First-principles data

crystal	symmetry	case	functional	remark	result
TiAl2Cl8	C2/c, monoclinic	Ta(Ti) center, 1 in every 4 substituted	HSE06+D3(BJ)	doubtful	computed widest band gap in the vicinity of the Fermi level 2.163 eV
Ge4Si3	Cm, monoclinic	C(Ge) center (site 6 of 8), 1 in every 24 substituted	DD-RSH-CAM	-	computed widest band gap in the vicinity of the Fermi level 1.018 eV; computed ε(lowest unoccupied) − ε(highest occupied) 1.018 eV